At the r²SCAN+rVV10 level, WCl5 on the bare titanium (0001) surface (not dissociated, surface concentration 0.84E14 cm-2) (remark: the slab's magnetism is unchecked; the slab's magnetism is probably much exaggerated; at best metastable, as a reacted form is lower in r2SCAN+rVV10) shows a shortest bond from adsorbate W to surface Ti of 2.54 angstrom, a shortest bond from adsorbate Cl to surface Ti of 2.45 angstrom and a maximum change in W–Cl bond length upon adsorption of 0.350 angstrom.